Computed values

When CrRuIrGa (R3m) (+1% uniaxial strain along [1-100]) is calculated with r²SCAN, the a-axis lattice constant is 4.269 Å, the c-axis length is 10.35 Å, the crystallographic density D_x is 12.74 g cm⁻³, the mean nearest-neighbour distance is 2.587 Å, the d_min(Ru–first shell) is 2.587 Å and the longest Ru–X distance (X = first-shell neighbor) is 2.619 Å.

When HfNbSe2Te2 (C2/m) (-1% biaxial strain in the (100) plane) is calculated with r2SCAN+rVV10, the a-axis lattice constant is 14.68 Å, the unit-cell parameter b is 3.652 Å, the c-axis length is 6.391 Å, the crystallographic density D_x is 7.289 g cm⁻³, the mean nearest-neighbour distance is 2.690 Å and the d_min(Nb–first shell) is 2.627 Å.

When MgGd₂FeO₆ (No. 12) (at a pressure of 6 GPa) is calculated with PBEsol, the a-axis lattice constant is 9.101 Å, the unit-cell parameter b is 5.221 Å, the c-axis length is 5.353 Å, the crystallographic density D_x is 7.815 g cm⁻³, the mean nearest-neighbour distance is 1.944 Å and the average distance from the Gd site to its 5 nearest neighbors is 2.323 Å.

When Ta₅VRhNi (No. 25) is calculated with PBEsol, the a-axis lattice constant is 5.037 Å, the unit-cell parameter b is 5.054 Å, the c-axis length is 4.957 Å, the crystallographic density D_x is 14.70 g cm⁻³ and the mean nearest-neighbour distance is 2.567 Å.

We ran r²SCAN on RePd5Pb (P4/mmm) (remark: doubtful: the cells may be in different spin or electronic states, so their differences needn't come from the stated change) and found that its a-axis lattice constant is 3.880 Å.

We ran r²SCAN on LaIrSbO6 (P312) and found that its a-axis lattice constant is 5.304 Å, its c-axis length is 5.164 Å, its crystallographic density D_x is 7.245 g cm⁻³, its mean nearest-neighbour distance is 2.055 Å, its d_min(Sb–first shell) is 2.006 Å and its longest Sb–X distance (X = first-shell neighbor) is 2.006 Å.

When Co₂AgNi₅ (No. 3) (+1.5% (001) biaxial strain) is calculated with r²SCAN, the a-axis lattice constant is 4.365 Å, the unit-cell parameter b is 5.234 Å, the c-axis length is 4.295 Å, the crystallographic density D_x is 9.230 g cm⁻³, the mean nearest-neighbour distance is 2.468 Å and the d_min(Ag–first shell) is 2.551 Å.

When Co2PdNi6 (C2/m) is calculated with r²SCAN, the a-axis lattice constant is 7.932 Å, the unit-cell parameter b is 3.519 Å, the c-axis length is 7.537 Å, the crystallographic density D_x is 9.573 g cm⁻³, the mean nearest-neighbour distance is 2.447 Å and the β angle of the conventional unit cell is 108.1 °.

We ran r2SCAN+D3(BJ) on Hf₄Se₇Te (No. 156) (-4.5% (0001) biaxial strain) and found that its a-axis lattice constant is 3.604 Å, its c-axis length is 25.66 Å, its crystallographic density D_x is 8.021 g cm⁻³, its mean nearest-neighbour distance is 2.650 Å, its d_min(Se–first shell) is 2.612 Å and its longest Se–X distance (X = first-shell neighbor) is 2.640 Å.

When Rb2HfClBr5 (I4mm) is calculated with HSE06, the a-axis lattice constant is 7.672 Å, the c-axis length is 10.71 Å, the crystallographic density D_x is 4.132 g cm⁻³ and the mean nearest-neighbour distance is 2.834 Å.

When SiI₃At (No. 31) (at a pressure of 4 GPa) is calculated with HSE06+D3, the a-axis lattice constant is 7.912 Å, the unit-cell parameter b is 6.765 Å, the c-axis length is 6.458 Å, the crystallographic density D_x is 5.946 g cm⁻³, the mean nearest-neighbour distance is 2.428 Å and the d_min(Si–first shell) is 2.407 Å.

When Fe₆Al₂GaB₆ (No. 12) is calculated with PBEsol, the a-axis lattice constant is 6.309 Å, the unit-cell parameter b is 10.97 Å, the c-axis length is 4.031 Å, the crystallographic density D_x is 6.507 g cm⁻³, the mean nearest-neighbour distance is 1.993 Å and the β angle of the conventional unit cell is 106.6 °.

When Sn₈Ge₇Si (No. 156) is calculated with r²SCAN, the a-axis lattice constant is 4.313 Å, the c-axis length is 28.49 Å, the crystallographic density D_x is 5.378 g cm⁻³, the mean nearest-neighbour distance is 2.603 Å, the d_min(Si–first shell) is 2.600 Å and the longest Si–X distance (X = first-shell neighbor) is 2.629 Å.

When Al₆Si₅ (No. 167) (at a pressure of 5 GPa) is calculated with HSE06, the a-axis lattice constant is 11.05 Å, the c-axis length is 11.30 Å, the crystallographic density D_x is 2.522 g cm⁻³, the mean nearest-neighbour distance is 2.413 Å, the d_min(Si–first shell) is 2.341 Å and the longest Si–X distance (X = first-shell neighbor) is 2.551 Å.

When In₅GaAs₃Sb₃ (No. 25) is calculated with r²SCAN, the a-axis lattice constant is 4.424 Å, the unit-cell parameter b is 4.437 Å, the c-axis length is 18.80 Å, the crystallographic density D_x is 5.551 g cm⁻³, the mean nearest-neighbour distance is 2.684 Å and the d_min(As–first shell) is 2.565 Å.

We ran PBEsol on AuSn₄InSb₄ (No. 3) (at a pressure of 1.5 GPa) and found that its a-axis lattice constant is 6.548 Å, its unit-cell parameter b is 6.472 Å, its c-axis length is 6.580 Å, its crystallographic density D_x is 8.193 g cm⁻³, its mean nearest-neighbour distance is 2.904 Å and its d_min(Au–first shell) is 2.864 Å.